Y3In2Al (P4/mmm)
functional: DFT (r2SCAN)
ΔHf: -0.56 eV atom⁻¹

ScLiSSe (R3m)
functional: DFT (r2SCAN)
ΔHf: -1.90 eV atom⁻¹